DFT results

orthorhombic HfRuGe (Ima2, orthorhombic)
functional: r²SCAN
density: 12.07 g/cm^3
mean nearest-neighbour (NN) spacing: 2.598 Å
cell length a: 7.447 Å
lattice constant b: 11.59 Å
c lattice constant: 6.733 Å
minimum nearest-neighbour distance for Ru: 2.495 Å

ZnWO4 (P2/c), at 5 GPa
functional: r²SCAN
calculated band gap E_g: 3.20 eV

RbCrS2O8 (P-3)
functional: r²SCAN
remark: doubtful
hole conductivity effective mass (directional harmonic mean): 7.821 m₀

monoclinic Fe₂CoPt₃ (P2/m, monoclinic)
functional: optB88-vdW+SOC
magnetic moment: 1.45 Bohr magnetons per atom

LiRa2ReO6 (Fm-3m)
functional: HSE06
E_f: -2.25 eV/atom

ZrFeOs2B2 (Cmmm), spins parallel
functional: HSE06
calculated band gap E_g: 0.00 eV

monoclinic K₂SnSeTe (P2₁/m, monoclinic)
functional: HSE06
remark: doubtful
optical absorption threshold at 10 per micron: 1.893 eV
reflectivity at 589 nm: 35.13 %

tetragonal Hf₄CrCN₄ (I4mm, tetragonal)
functional: PBEsol+DMFT
largest lasting magnetic moment of any d shell in the paramagnetic regime: 3.180 μB
max. instantaneous d moment: 3.407 μB